| formula | symmetry | system | functional | remark | result |
|---|---|---|---|---|---|
| cubic yttrium(III) oxide | - | Cu incorporated on the Y sublattice (Cu_Y), Y site type: 6 × O at mean 2.28 Å, spin polarization 1 μB at q = -1 and 0 μB at q = -2 | HISS | it has rearranged away from the named sites; the host also self-traps holes; such values missed their lab check | vertical emission energy for radiative hole capture at charge state -2 2.41 eV; vertical valence-band-to-defect transition energy, initial charge -1 5.80 eV |
| single Nb atom on freestanding pristine monolayer 1T-PtS2 | - | in its adsorbed configuration | r2SCAN+rVV10 | - | Bader partial charge of niobium 1.85 e; Nb magnetic moment (Hirshfeld) 0.49 μB; total spin magnetic moment 1 μB; shortest Nb-S distance 2.34 Å; shortest Nb-Pt distance 2.34 Å |
| amorphous In-Zn oxide (In:Zn = 1:2) | - | O atom (bonded to 1 In and 3 Zn; 3.18 Å from the defect) at an O vacancy (charge +2; the missing O was bonded to 2 In and 2 Zn; nearest metals In at 2.2 Å, Zn at 2.2 Å, In at 2.3 Å, Zn at 2.8 Å and Zn at 3.4 Å) | r2SCAN meta-GGA | such values missed their lab check; a learned potential made the glass; the sign means little, as η is near 1 | ¹⁷O quadrupolar coupling constant C_Q -2.27 MHz; ηQ 0.96 |
| o-hafnium dioxide | Pca21, #29 | Sc–H defect pair (Sc_Hf–H_i), charge state -2, C1 symmetry | RPBE at r2SCAN's lattice | - | interatomic distance d_H–Hf from the defect H, averaged over 2 adjacent Hf atoms 1.968 Å |
| Si dangling bond back-bonded to three O atoms near the interface of SiO2 on Si0.5Ge0.5(001) strained to Si | - | 3.6 Å into the amorphous SiO2 from interface 2, total charge 0, reaction: Si-F + H2O → Si-OH + HF | r2SCAN+rVV10 | one path at one site in one model; not checked against measurements | forward reaction barrier 1.25 eV |
| Si (001) (2×1 phase, H-capped elsewhere) | - | band of the umbrella of GeH3 bonded to Si (mixed with the umbrella of GeH3 bonded to Ge; one mode per cell) at the reacting site after the step Ge2H6(g) → GeH3* + GeH3* (at the two atoms of one dimer (bare Si and bare Ge)), cell area 2.4 nm² | r2SCAN+rVV10 | the product may have lower forms | relative contribution of the named vibration to the band 66 % |
| amorphous In-Ga-Zn-O (In:Ga:Zn = 1:3:2) | - | 14 O atoms (those within 4 Å of the defect) at an O vacancy (charge 0; the missing O was bonded to 2 Ga and 1 Zn; nearest metals Ga at 1.5 Å, Ga at 1.6 Å, Zn at 1.9 Å, Ga at 3.5 Å and Zn at 3.5 Å) | r2SCAN meta-GGA | not checked against measurements; a learned potential made the glass | average initial-state O 1s core-level binding energy shift relative to the same atoms in the defect-free structure 0.00 eV |
| bare amorphous Al2O3 | - | ligand transfer O* + TiF4 → O-TiF3* + F*, which hands F to a top Al atom (originally bonded to 3 O), 1.11 nm² cell | r2SCAN+rVV10 | not checked against measurements; a higher saddle may lie on the way; one patch of a glass that a learned potential made | activation energy from the adsorbed state 0.54 eV; energy of the TS referenced to the separated reactants -2.24 eV |
| clean Si(001)-2×1, strained by +3.0% in its plane | - | reaction Te (adatom) + Si (top layer) → Te (top layer) + Si (adatom) (incorporation of an adatom), 2.51 nm² cell | r2SCAN+rVV10 | includes a rearrangement of the surface | average distance from the top-layer Te atom to its bonded host neighbors 2.68 Å |
| hydroxylated wurtzite ZnO(0001) (5.6 bridging OH/nm²) | - | F atom (bonded to Cl) of intact adsorbed ClF3, surface coverage 0.92 nm⁻² | PBEsol ΔSCF on r2SCAN+rVV10 geometries | not checked against measurements; the slab has an unscreened polarization field; partly dissociated, with a bond stretched by over 18%; at best metastable, as a reacted form is lower; a bond of the surface opens; less sure, as electrons probably drifted into a level that the hole pulls down | ΔBE(F 1s) vs. F bonded to Cl at 1.71 Å in ClF3(g) -4.18 eV |
| interstitial H near the interface of SiO2 on Si0.75Ge0.25(001) strained to Si | - | amorphous SiO2 layer, 0.6 Å away from interface 1, bonded to 1 silicon atom(s) when the charge is +1 and 1 when it is -1 | HSE06 hybrid DFT | one site in one model; one charge is only metastable; includes a wider rearrangement of the stack; its rebonding leaves an atom further out short of a bond; this method missed its lab check | thermodynamic charge transition level ε(0/-1) referenced to the Si0.75Ge0.25 valence band maximum 0.96 eV; E_CBM(Si0.75Ge0.25) − ε(0/-1) -0.04 eV; (0/-1) charge transition level above the a-SiO2 VBM 4.74 eV; E_CBM(a-SiO2) − ε(0/-1) 2.73 eV |
| α-cristobalite SiO2(101) with 4.9 single silanols per nm² | - | band of the O-H stretch of weakly hydrogen-bonded OH bonded to Si (2 modes per cell) at the reacting site before the step O-MoCl4* + BEt3 → O-MoEtCl3* + BEt2Cl (earlier: MoCl5 binds at O-H and loses Cl as HCl), 1.6 nm² cell | rev-vdW-DF2 | not checked against measurements | infrared intensity per cell for polarization perpendicular to the surface 160 km/mol |
| zircon (ZrSiO4) | - | migration of the Hf interstitial, path: the lowest for long-range travel along one line, charge +4 | r2SCAN meta-GGA | not checked against measurements | migration barrier Em 1.05 eV; ΔVm (> 0 if the migration barrier rises under compression) 2.6 Å^3; dE_m/dε for in-plane biaxial strain, (001) plane (ε > 0 in tension) -327 meV/%; slope of the hopping barrier versus tensile strain for uniaxial loading along [100] -156 meV/% |
| MgZnO2:Al (Pmc2₁, No. 26) with Al substituting for 3.12% of the Mg (6.6×10²⁰ cm⁻³) | - | ordered alloy supercell, periodic charge-neutral doping, pristine r2SCAN lattice constants, SOC not included | r2SCAN meta-GGA | not checked against measurements | doping shift ΔEv of the lowest-energy component of the split VB edge -0.054 eV; spectral weight in the lowest-energy level arising from valence band edge splitting 27 %; energy of the second-lowest VBM-derived level in the doped crystal relative to the undoped VBM 0.015 eV; spectral weight of the second-lowest sublevel of the split valence band edge 64 % |
| single Y atom on freestanding h-BN monolayer with a 21.8° tilt grain boundary of pentagon-heptagon (5-7) pairs containing N-N bonds | - | at the site of strongest binding | r2SCAN+rVV10 | - | height above the mid-plane of the sheet -2.11 Å; Bader partial charge of yttrium 1.40 e; Y magnetic moment (Hirshfeld) 0.83 μB; total spin magnetic moment 1 μB; shortest Y-N distance 2.10 Å; shortest Y-B distance 2.89 Å |
| amorphous phase of LaAlO3 | - | reaction La-O + CH3OH → La-OCH3 + H-O of one molecule with one La-O bond, one typical site: 2.33 Å bond, attacked La with 7 O neighbors, leaving O with 1 Al and 2 La neighbors, angles to the bond 98° and 131° | r2SCAN on r2SCAN+rVV10 geometries | not checked against measurements; a learned potential made the glass; other bonds change too; the search is unsure in glasses with a metal; includes a lasting rearrangement of the glass | reactant complex energy with respect to the isolated molecule and the empty glass 1.38 eV |
| ZnF2(110) | - | ligand transfer F* + Zn(CH3)2 → CH3* + ZnF(CH3), which hands CH3 to a top Zn atom (originally bonded to 5 F), 1.65 nm² surface cell | r2SCAN+rVV10 | - | d_C-Zn (new bond, product) 1.95 Å |
| Ni(iPr-dad)2 adsorbed on Ni(111) | - | iPr-dad: 1,4-diisopropyl-1,4-diazabutadiene | rev-vdW-DF2 | - | minimum Ni(ads)-Ni(surf) bond distance 2.58 Å |
| N diffusion in Ir toward the stepped (211) surface | - | 4 N* per cell, areal density 5.5 nm⁻², weakest-binding N emerging from its minimum-energy site ≤ 2.15 Å deep to its minimum-energy surface site, other N* staying adsorbed | RPBE on rescaled rev-vdW-DF2 geometries | not checked against measurements | ZPE-uncorrected overall barrier 0.35 eV |
| inverse spinel zinc orthostannate | P4122, #91 | Ag incorporated on the Zn sublattice (Ag_Zn), Wyckoff 4a site, 6-fold coordinated by O, mean neighbour distance 2.13 Å | DD-RSH-CAM | this charge state isn't settled | nearest-neighbour distance dNN of Ag (neighbour: O), charge +2 1.98 Å; magnitude of the Ag displacement from its lattice site for defect charge +2 0.09 Å; nearest-neighbour distance dNN of Ag (neighbour: O), charge +1 2.12 Å; magnitude of the Ag displacement from its lattice site for defect charge +1 0.07 Å; nearest-neighbour distance dNN of Ag (neighbour: O), charge 0 2.14 Å; magnitude of the Ag displacement from its lattice site for defect charge 0 0.05 Å |
| intermediate in the gas-phase formation of IrH(SiHCl2)Cl3 from IrCl3 and SiH2Cl2 via oxidative addition | - | multiplicity = 3, bonds present: both old and new | PW6B95-D3(BJ)//ωB97X-D3(BJ) | not checked against measurements; a run didn't converge; strong spin-orbit coupling is left out | ΔH(298 K) relative to separated reactants -70.4 kJ/mol |
| non-crystalline In-Zn oxide of metal composition In:Zn = 1:1 | - | O atom (bonded to 3 In and 1 Zn at 1.98 to 2.48 Å), pristine, quenched model 7 | HSE06 on r2SCAN geometries | such values missed their lab check; a learned potential made the glass | ¹⁷O quadrupolar coupling constant C_Q -1.61 MHz |
| amorphous In-Ga-Zn-O (In:Ga:Zn = 2:3:1) | - | O atom (bonded to 2 In, 1 Ga and 1 Zn; 2.44 Å from the defect) at an O vacancy with one H 5.5 Å away (charge +1; as H on metal; the missing O was bonded to 1 In and 2 Ga; the metals nearest to the vacant site are Ga at 1.8 Å, Ga at 2.1 Å, In at 2.3 Å, Ga at 2.8 Å and Ga at 3.3 Å) | r2SCAN meta-GGA | not checked against measurements; a learned potential made the glass; without the cell's charged background, about 0.2 eV higher per unit of positive charge; with the core hole its sign may differ | initial-state contribution to the O 1s binding energy shift from the average over O atoms in the defect-free film 0.65 eV; initial-state O 1s core-level shift (CLS) from the same atom's binding energy in the pristine structure 0.09 eV |
| adsorbate-free Cu(111) | - | C atom (bonded to N and 3 C) of intact adsorbed tBuNHNH2, surface coverage 1.14 nm⁻² | r2SCAN ΔSCF on r2SCAN+rVV10 geometries | not checked against measurements | initial-state part of the C 1s shift (relative to C bonded to N and 3 C in gaseous tBuNHNH2, after adding the adsorbate-free surface's work function) 2.34 eV |